Calculated properties

Sc3RhNi2Ge3 (space group Amm2, No. 38) was studied in r2SCAN meta-GGA, where its DOS near E_F (about ±0.4 eV) equals 0.486 states/eV per atom.
Within SevenNet-l3i5 (machine-learned potential), Zr2C (space group R-3m) is found to have a volume per atom of 18.0 Å³/atom.